Simulation summary

At the r2SCAN+rVV10 level, La/Mo co-doped tetragonal Hf0.5Zr0.5O2 (P42/nmc) with 12.5% La and 6.25% Mo on the cation sites (zero stress, one Hf13Zr13La4Mo2O64 special quasirandom structure (SQS)) (remark: the tetragonal cell is distorted, and is tetragonal only on average) shows an effective coordination number around Mo of 4.5, a mean bond length around Mo of 1.835 Å, an effective coordination number around O of 3.0 and a mean bond length around O of 2.116 Å.